Calculated properties

crystal; space group; system; theory; remark; result
spinel GeCu2O4; I41/amd; Se substituting for O, 1 in 16; BEEF-vdW; -; "net spin magnetisation per cell 0.012 Bohr magnetons; maximum spin magnetic moment on a single atom 0.548 Bohr magnetons"
chalcopyrite AlCuS₂; -; Pd on the Al site, 1/8 substitution; optB88-vdW; doubtful: the moment doesn't fit the electron count, so bands are partly filled on this k-mesh; "net spin magnetisation per cell 1.585 Bohr magnetons; maximum spin magnetic moment on a single atom 0.454 Bohr magnetons"
RuSc₂LiO₆; #14; Zr on the Sc site, 1/8 substitution; r2SCAN+D3(BJ); not the ground state; "net spin magnetisation per cell 11 Bohr magnetons; maximum spin magnetic moment on a single atom 1.726 Bohr magnetons"
ZnIn3AsSe4; P1; Hf substituting for In (site 2 of 3), 1 in 12; r2SCAN; doubtful: the moment doesn't fit the electron count, so bands are partly filled on this k-mesh; "net spin magnetisation per cell 0.889 Bohr magnetons; maximum spin magnetic moment on a single atom 0.326 Bohr magnetons"
PdSi7O16; P1; middle pair; PBEsol; -; "net spin magnetisation per cell 2 Bohr magnetons; maximum spin magnetic moment on a single atom 0.685 Bohr magnetons"
MnBa₂As₂O₈; #2; neutral O monovacancy (site 2 of 4), calculated in a cell of 26 atoms; r2SCAN+rVV10; doubtful: it relaxed to a cell whose proportions differ from the given one's by over 8%; "net spin magnetisation per cell 10 Bohr magnetons; maximum spin magnetic moment on a single atom 4.258 Bohr magnetons"
TaK₃SeTe₃; #160; neutral antisite Te on the Ta sublattice, calculated in a cell of 32 atoms; r2SCAN; -; "net spin magnetisation per cell 1 Bohr magnetons; maximum spin magnetic moment on a single atom 0.191 Bohr magnetons"
C2NH8Br; P21/m; Se substituting for Br, 1 in 4; r2SCAN+rVV10; -; "net spin magnetisation per cell 1 Bohr magnetons; maximum spin magnetic moment on a single atom 0.504 Bohr magnetons"
fergusonite NbYO₄; #15; H on the O site (4-fold site), 1/16 substitution; SCAN; -; "net spin magnetisation per cell 1 Bohr magnetons; maximum spin magnetic moment on a single atom 0.708 Bohr magnetons"
MgGeO₃ ilmenite; -; Zn on the Ge site, 1/8 substitution; r2SCAN; -; "net spin magnetisation per cell 2 Bohr magnetons; maximum spin magnetic moment on a single atom 0.227 Bohr magnetons"
GaFeCr₂N; #123; neutral antisite Fe on the Cr sublattice, calculated in a cell of 30 atoms; HSE12s; -; "net spin magnetisation per cell 60.25 Bohr magnetons; maximum spin magnetic moment on a single atom 3.242 Bohr magnetons"
Ba2NbIrO6; Fm-3m; K substituting for Ba, 1 in 8; SOGGA11-X; doubtful; net spin magnetisation per cell 1 Bohr magnetons
orthorhombic InLaO₃; -; Re on the In site, 1/8 substitution; vdW-DF; -; net spin magnetisation per cell 2 Bohr magnetons
Mg2Cd3S4Te; I-4m2; Cu substituting for Mg, 10% Cu; LDA; -; "net spin magnetisation per cell 0.984 Bohr magnetons; maximum spin magnetic moment on a single atom 0.203 Bohr magnetons"
ordered Cd₀.₅Hg₀.₅S₀.₅Te₀.₅; #156; neutral antisite Cd on the Te sublattice (site 3 of 3), calculated in a cell of 36 atoms; OFR2; -; "net spin magnetisation per cell 0.007 Bohr magnetons; maximum spin magnetic moment on a single atom 0.000 Bohr magnetons"
Mo₂ZrO₈; #12; Sc on the Zr site, 1/4 substitution; r2SCAN+rVV10; -; "net spin magnetisation per cell 1 Bohr magnetons; maximum spin magnetic moment on a single atom 0.090 Bohr magnetons"
Ruddlesden-Popper Ba2ZrO4; I4/mmm; Ca substituting for Zr, 1 in 5; r2SCAN+rVV10; -; "net spin magnetisation per cell 2 Bohr magnetons; maximum spin magnetic moment on a single atom 0.387 Bohr magnetons"
B4 MgSe; -; Cr on the Mg site, 1/24 substitution; r2SCAN; -; "net spin magnetisation per cell 4 Bohr magnetons; maximum spin magnetic moment on a single atom 3.595 Bohr magnetons"
Bi₂Sr₂O₅; #11; Zr on the Bi site (site 1 of 2), 1/8 substitution; HSE06; doubtful; "net spin magnetisation per cell 0.000 Bohr magnetons; maximum spin magnetic moment on a single atom 0.000 Bohr magnetons"
NbInO₄; #13; Te on the In site, 1/4 substitution; r2SCAN+rVV10; -; "net spin magnetisation per cell 1 Bohr magnetons; maximum spin magnetic moment on a single atom 0.182 Bohr magnetons"
BiScCa₂O₆; #14; Sn on the Bi site, 1/4 substitution; r2SCAN; -; "net spin magnetisation per cell 1 Bohr magnetons; maximum spin magnetic moment on a single atom 0.166 Bohr magnetons"
MgBaSiS₄; #11; Sb on the Mg site, 1/4 substitution; mBJ; -; "net spin magnetisation per cell 1 Bohr magnetons; maximum spin magnetic moment on a single atom 0.371 Bohr magnetons"
In7GaTe3Se5; P3m1; neutral Te-on-In antisite (site 2 of 7), 48-atom cell; r2SCAN+rVV10; -; "net spin magnetisation per cell 1 Bohr magnetons; maximum spin magnetic moment on a single atom 0.356 Bohr magnetons"
MgZn2S2Se; P3m1; Cl substituting for S (site 4 of 4), 1 in 16; PBEsol; doubtful; "net spin magnetisation per cell 0.439 Bohr magnetons; maximum spin magnetic moment on a single atom 0.021 Bohr magnetons"